Simulation summary

Within r2SCAN meta-GGA, the tetragonal MoB(110) surface (slab thickness = 5.5 Å) (remark: doubtful: it includes the strain energy of another functional's geometry) is found to have a surface energy of 2.85 J/m2. The (10-10) surface of ZrTaC2 (space group R-3m) (5.6 Å film) was studied in SevenNet-0 (machine-learned potential), where its surface energy equals 3.37 J/m2.